Within DFT-r2SCAN, B6 La1 (Pm-3m) is found to have a net moment of 0.0 μB/atom.
Be1 F3 In1 (Pbca) was studied in r2SCAN+rVV10, where its net moment equals 0.0 μB/atom.
Al1 Mo2 O8 Rb1 (P-3m1) was studied in DFT-r2SCAN, where its net moment equals 0.0 μB/atom.
rock-salt PbTe was studied in DFT-r2SCAN, where its net moment equals 0.0 μB/atom.
Within optB86b-vdW, TlGaS2 (I4/mcm) is found to have a net moment of 0.0 μB/atom.
Within DFT-HSE06, YAgO2 (R-3m) is found to have a net moment of 0.0 μB/atom.
Ac1 Ga1 Ge1 (P6/mmm) was studied in DFT-r2SCAN, where its net moment equals 0.0 μB/atom.
As1 I2 Lu2 (R-3m) was studied in optB86b-vdW, where its net moment equals 0.0 μB/atom.